Compound, Theory, Remark, Schottky barrier Φn [eV], Schottky barrier Φp [eV]
Nb5Si3 on 3C-SiC(001), r2SCAN with HSE06 band edges, this method failed its lab check, 0.46, 1.77